First-principles data

Task: estimate the r2SCAN meta-GGA result for ZrFeAl (Cmcm).
Answer: B0 116 GPa